Simulation summary

compound & symmetry & case & theory & remark & net unpaired spin on all hafnium atoms combined [electrons] & net unpaired spin on all oxygen atoms combined [electrons] & net unpaired spin on all silicon atoms combined [electrons] \\
\hline
polar orthorhombic hafnium oxide & Pca2$_{1}$ & vacancy–silicon defect pair (Vac$_{\mathrm{O}}$–Si$_{\mathrm{Hf}}$), charge +1, spin 1/2, on the O site with 4 Hf at a mean 2.18 Å, about C1 symmetry & r2SCAN on HSE06 geometries & the electron may be partly the host's own & 0.68 & 0.32 & 0.00 \\